Computed values

Calculations on the aqueous cleavage of the As-O bond of As(OH)2-OAs(OH)2 (a cluster model of the native oxide of a III-V compound of As) by F⁻ (3 additional explicit water molecules, 1 M etchant, associative mechanism) with r2SCAN-D4/SMD//B3LYP-D4 (remark: this method missed its lab check) yield a Gibbs energy change ΔG for forming the prereaction complex from the separated reactants at 25 °C of 3.2 kJ mol⁻¹, a Gibbs free energy change for forming the intermediate adduct from the separated reactants at 25 °C of 45.6 kJ mol⁻¹, a ΔG of TS2 vs. separated reactants (As–O cleavage, 25 °C) of 51.4 kJ mol⁻¹ and a ΔG of the product complex vs. separated reactants (25 °C) of 21.8 kJ mol⁻¹.